Crystal  Symmetry  Method  Result
Rh2TaGe  I4/mmm  DFT-r2SCAN  per-atom electron population of the occupied Ge(4p) states 2.9; occupied Ge 4p band center relative to the Fermi level -4.62 eV
Ca2PoI2  P-3m1  r²SCAN+rVV10  per-atom electron population of the occupied Po(6p) states 5.4; centroid of the occupied Po 6p PDOS (E_VBM = 0) -1.29 eV; per-atom electron population of the occupied I(5p) states 5.7; centroid of the occupied I 5p PDOS (E_VBM = 0) -2.22 eV
Y6PTe5  C2/m  r²SCAN+rVV10  per-atom electron population of the occupied Y(4d) states 2.2; per-atom electron population of the occupied P(3p) states 3.8; occupied P 3p band center relative to the Fermi level -3.62 eV; per-atom electron population of the occupied Te(5s) states 1.6; occupied Te 5s band center relative to the Fermi level -12.60 eV; per-atom electron population of the occupied Te(5p) states 4.6
Mg3Rh5Si6  Pmmn  DFT-r2SCAN  per-atom electron population of the occupied Rh(4d) states 8.5; occupied Rh 4d band center relative to the Fermi level -3.48 eV; per-atom electron population of the occupied Si(3p) states 2.9; occupied Si 3p band center relative to the Fermi level -4.35 eV
SrRhPtGe2  I-4m2  DFT-r2SCAN  per-atom electron population of the occupied Ge(4p) states 3.0; occupied Ge 4p band center relative to the Fermi level -3.79 eV
ZrZn4  Fm-3m  DFT-r2SCAN  per-atom electron population of the occupied Zr(4d) states 3.9; occupied Zr 4d band center relative to the Fermi level -1.88 eV; per-atom electron population of the occupied Zn(3d) states 10; occupied Zn 3d band center relative to the Fermi level -7.61 eV
ZrIn2Al  I-4m2  DFT-r2SCAN  per-atom electron population of the occupied Al(3p) states 2.1; occupied Al 3p band center relative to the Fermi level -3.06 eV
SrY2GeN4  Cmcm  DFT-r2SCAN  per-atom electron population of the occupied Y(4d) states 1.6; centroid of the occupied Y 4d PDOS (E_VBM = 0) -2.19 eV; per-atom electron population of the occupied Ge(4s) states 0.9; centroid of the occupied Ge 4s PDOS (E_VBM = 0) -10.14 eV; per-atom electron population of the occupied Ge(4p) states 1.3; centroid of the occupied Ge 4p PDOS (E_VBM = 0) -3.96 eV
InAl2Sb3  Cc  r²SCAN+rVV10  per-atom electron population of the occupied In(5s) states 1.1; centroid of the occupied In 5s PDOS (E_VBM = 0) -5.80 eV; per-atom electron population of the occupied In(5p) states 1.9; per-atom electron population of the occupied Al(3p) states 1.9; per-atom electron population of the occupied Sb(5s) states 1.4; centroid of the occupied Sb 5s PDOS (E_VBM = 0) -9.41 eV
alpha-osmium tetraphosphide  -  DFT-r2SCAN  per-atom electron population of the occupied Os(5d) states 7.2; centroid of the occupied Os 5d PDOS (E_VBM = 0) -2.53 eV; per-atom electron population of the occupied P(3p) states 3.4; centroid of the occupied P 3p PDOS (E_VBM = 0) -4.75 eV
Ni5P  C2/m  DFT-r2SCAN  per-atom electron population of the occupied Ni(3d) states 8.9; occupied Ni 3d band center relative to the Fermi level -2.03 eV; per-atom electron population of the occupied P(3p) states 3.7; occupied P 3p band center relative to the Fermi level -6.11 eV
Sr2FeN2  P-1  DFT-r2SCAN  per-atom electron population of the occupied Fe(3d) states 6.4; centroid of the occupied Fe 3d PDOS (E_VBM = 0) -2.79 eV; per-atom electron population of the occupied N(2p) states 4.6; centroid of the occupied N 2p PDOS (E_VBM = 0) -2.87 eV
Dy3Cu4Sn4  Immm  DFT-r2SCAN  per-atom electron population of the occupied Dy(5d) states 2.3; occupied Dy 5d band center relative to the Fermi level -2.41 eV; per-atom electron population of the occupied Cu(3d) states 9.7; occupied Cu 3d band center relative to the Fermi level -3.18 eV; per-atom electron population of the occupied Sn(5s) states 1.4; occupied Sn 5s band center relative to the Fermi level -7.92 eV
Ti5In2Sb  I4/mmm  DFT-r2SCAN  per-atom electron population of the occupied Ti(3d) states 3.0; occupied Ti 3d band center relative to the Fermi level -1.18 eV; per-atom electron population of the occupied In(5s) states 1.1; occupied In 5s band center relative to the Fermi level -6.19 eV; per-atom electron population of the occupied In(5p) states 2.5; occupied In 5p band center relative to the Fermi level -3.02 eV
Zr2CO  R-3m  DFT-r2SCAN  per-atom electron population of the occupied Zr(4d) states 2.7; occupied Zr 4d band center relative to the Fermi level -3.95 eV; per-atom electron population of the occupied C(2p) states 3.3; occupied C 2p band center relative to the Fermi level -3.90 eV; per-atom electron population of the occupied O(2p) states 5.0; occupied O 2p band center relative to the Fermi level -6.67 eV
PtZnIn4  P4/mmm  DFT-r2SCAN  per-atom electron population of the occupied Pt(5d) states 9.0; occupied Pt 5d band center relative to the Fermi level -3.59 eV; per-atom electron population of the occupied Zn(3d) states 9.9; occupied Zn 3d band center relative to the Fermi level -7.85 eV; per-atom electron population of the occupied In(5s) states 1.2; occupied In 5s band center relative to the Fermi level -5.68 eV
PbTiS3  Pnma  DFT-r2SCAN  per-atom electron population of the occupied Pb(6s) states 1.9; centroid of the occupied Pb 6s PDOS (E_VBM = 0) -7.00 eV; per-atom electron population of the occupied Pb(6p) states 1.5; per-atom electron population of the occupied Ti(3d) states 2.5; per-atom electron population of the occupied S(3p) states 4.6; centroid of the occupied S 3p PDOS (E_VBM = 0) -2.56 eV
Ca2Ag3Al4Sn  P-4m2  DFT-r2SCAN  per-atom electron population of the occupied Ag(4d) states 9.8; occupied Ag 4d band center relative to the Fermi level -5.61 eV; per-atom electron population of the occupied Al(3p) states 2.6; occupied Al 3p band center relative to the Fermi level -2.72 eV; per-atom electron population of the occupied Sn(5s) states 1.3; occupied Sn 5s band center relative to the Fermi level -8.04 eV
Ta3WTe2S6  Imm2  r²SCAN+rVV10  per-atom electron population of the occupied Ta(5d) states 4.0; per-atom electron population of the occupied W(5d) states 4.8; occupied W 5d band center relative to the Fermi level -3.19 eV; per-atom electron population of the occupied Te(5s) states 1.8; occupied Te 5s band center relative to the Fermi level -11.10 eV; per-atom electron population of the occupied Te(5p) states 4.0
AlSbTe3  P21/m  r²SCAN+rVV10  per-atom electron population of the occupied Te(5p) states 4.3; centroid of the occupied Te 5p PDOS (E_VBM = 0) -2.70 eV
InGa3Sn3  P63/m  DFT-r2SCAN  per-atom electron population of the occupied Ga(4p) states 1.8; occupied Ga 4p band center relative to the Fermi level -4.39 eV; per-atom electron population of the occupied Sn(5s) states 1.6; occupied Sn 5s band center relative to the Fermi level -6.42 eV; per-atom electron population of the occupied Sn(5p) states 2.2; occupied Sn 5p band center relative to the Fermi level -3.24 eV
LiZr3In4  P4/mmm  DFT-r2SCAN  per-atom electron population of the occupied Zr(4d) states 3.1; occupied Zr 4d band center relative to the Fermi level -1.59 eV; per-atom electron population of the occupied In(5s) states 1.1; occupied In 5s band center relative to the Fermi level -6.05 eV; per-atom electron population of the occupied In(5p) states 2.3; occupied In 5p band center relative to the Fermi level -2.74 eV
Mg2Ag3Zn2  C2/m  DFT-r2SCAN  per-atom electron population of the occupied Ag(4d) states 9.9; occupied Ag 4d band center relative to the Fermi level -5.42 eV; per-atom electron population of the occupied Zn(3d) states 10; occupied Zn 3d band center relative to the Fermi level -7.79 eV
GdBi2O4Br  P4/mmm  DFT-r2SCAN  per-atom electron population of the occupied Gd(5d) states 1.1; centroid of the occupied Gd 5d PDOS (E_VBM = 0) -2.94 eV; per-atom electron population of the occupied Gd(4f) states 7.1; centroid of the occupied Gd 4f PDOS (E_VBM = 0) -2.42 eV; per-atom electron population of the occupied Bi(6s) states 1.7; centroid of the occupied Bi 6s PDOS (E_VBM = 0) -8.34 eV